Computed values

- monoclinic Hf₀.₅Zr₀.₅O₂, space group P21/c, doped with gadolinium (6.25% of cation sites) and containing 1.56% compensating oxygen vacancies, clamped to the polar phase's (001) plane at -1% biaxial strain, in its own lowest orientation, one quasi-random Hf15Zr15Gd2O63 cell: r2SCAN+rVV10 effective coordination number of Gd 6.8, average length of bonds to Gd 2.281 Å, effective coordination number of Hf 6.5, average length of bonds to Hf 2.113 Å, effective coordination number of Zr 6.6, average length of bonds to Zr 2.127 Å